Calculated properties

With DFT-r2SCAN, we obtain for α-CsB5O8 a me* along b of 0.49 m_0, a me* (2° from c*) of 0.53 m_0 and a me* (2° from [100]) of 0.68 m_0.
Calculations on trigonal ZrHf3As2P2 (P3m1) with DFT-r2SCAN yield an electron occupation of the 5d subshell per hafnium atom of 3.1, an electron occupation of the 4d subshell per zirconium atom of 3.1, a band center ε_4d − EF of occupied Zr states of -3.15 eV, an electron occupation of the 4s subshell per arsenic atom of 1.5, a band center ε_4s − EF of occupied As states of -11.56 eV and an electron occupation of the 4p subshell per arsenic atom of 3.8.
With DFT-r2SCAN, we obtain for Sr2MgGa3Ge4 (P-4m2) an unsigned quadrupole coupling constant (QCC) of Mg of 1.70 MHz and a highest ν_NQR(Mg) of 0.509 MHz.
Calculations on monoclinic Np2YK3S6 (C2/m) with r²SCAN+rVV10 yield a volume of 26.5 A^3/atom.
Calculations on FeGa2SeS3 (P1) with DFT-HSE06 yield a theoretical Eg of 2.79 eV.
Calculations on orthorhombic CoHPO3·H2O (Pca21) with DFT-HSE06 yield a theoretical smallest direct gap of 4.65 eV.
Calculations on tetragonal Al2MnTi5 (I4/mmm) with DFT-r2SCAN yield a formation energy of -0.23 eV per atom.
Calculations on monoclinic CeNa2Cs2Se4 (C2/m) with r²SCAN+rVV10 yield a me* along b of 23 m_0.